First-principles data

Compound  Symmetry  System  Functional  Result  measured
GaZn2AgTe4  I-42m  -  r²SCAN  min. optical phonon freq. at Γ (imag. as negative) 43.22 cm^-1  -
Al3PAsSb  Cm  -  HLE17  calculated smallest direct gap 1.919 eV  -
HfCaNa2Te4  P2/m  -  TASK  calculated smallest direct gap 1.098 eV  -
ZrAgZn2  Fm-3m  -  LDA  formation energy -0.25 eV/atom  -
La2EuO4I  P4/mmm  -  MACE-MPA-0 (machine-learned potential)  elastic stiffness c44 13.45 GPa; Poisson's ratio νH in the Hill approximation 0.314; longitudinal wave velocity of the polycrystalline aggregate 3.858 km s⁻¹; polycrystalline transverse sound velocity 2.010 km s⁻¹; θD^el 245.6 K  -
NbTaBaO6  Cm  -  r²SCAN  V/N 15.7 A^3/atom  -
L10 FeNi  P4/mmm  (110) biaxial strain, ε = +0.5%  GGA-PBEsol  density of states within about 0.2 eV of the Fermi energy 0.632 states/eV per atom; spin polarization around the Fermi energy -31.50 %; largest local magnetic moment (spin contribution) 2.599 μ_B; strain-induced change in total energy 0.425 meV atom⁻¹; half-trace of the in-plane stress tensor (compression negative) 1.170 GPa  unstrained Fe0.5Ni0.5 (alloy, Fm-3m): ordered moment = 2.54 μB (single crystal, for Fe, 300 K, disordered, neutron scattering)
SrSiAs2  I-42d  -  TM  V/N 24.6 A^3/atom  -